Calculated properties

PtS2 (R-3m)
functional: DD-r2SCANH
calculated minimum direct band gap: 2.198 eV

marcasite iron disulfide (Pnnm)
functional: HSE
calculated minimum direct band gap: 2.800 eV

Hg3PI3 (Pm)
functional: HSE
calculated minimum direct band gap: 1.559 eV
hole effective mass (harmonic mean over directions): 0.336 mₑ

Sr3In2Cu2O5Se2 (I4/mmm)
functional: HSE
calculated minimum direct band gap: 1.374 eV

Ta2Sr3O8 (R-3m), +1% uniaxial strain along [1-100]
functional: HSE06@PBE
calculated minimum direct band gap: 5.729 eV

C4H12Al2B12Cl12 (P2_1/c), at 2 GPa
functional: HSE06+D3
calculated minimum direct band gap: 4.421 eV

Na2O (Fd-3m), +2% biaxial strain in the (111) plane, other dimensions held
functional: HSE
calculated minimum direct band gap: 2.339 eV
energy difference ΔE with respect to the unstrained lattice: 3.474 meV per atom
mean in-plane stress σ_∥ (positive = tensile): 0.659 GPa

TlCu3Se2 (C2/m), -1.5% biaxial strain in the (001) plane
functional: HSE
calculated minimum direct band gap: 1.038 eV
energy difference ΔE with respect to the unstrained lattice: 1.623 meV per atom
mean in-plane stress σ_∥ (positive = tensile): -0.874 GPa

ScTeCl (Pmmn)
functional: HSE06+D3
calculated minimum direct band gap: 1.473 eV
Hill-averaged shear modulus G_H: 10.30 GPa
Young's modulus (Voigt–Reuss–Hill average): 26.85 GPa
VRH Poisson's ratio: 0.304

PtTi4S10 (C2/m)
functional: evGW@r2SCAN
calculated minimum direct band gap: 1.369 eV

Na2SrS2 (I4/mmm)
functional: HSE
calculated minimum direct band gap: 3.281 eV

Pb3Mg2S3Se2 (Imm2)
functional: r2SCAN+D3(BJ)
calculated minimum direct band gap: 1.056 eV